Computed values

compound, space group, case, theory, remark, surface energy γ [J m-2]
Ti2SnN, P63/mmc, "(11-20) surface, 4.7 Å film", hybrid DFT (HSE06), doubtful: it includes the strain energy of another functional's geometry, 1.61
AsPdRh (1 0 0), #129, thickness t = 3.9 Å, DFT (r2SCAN), -, 1.27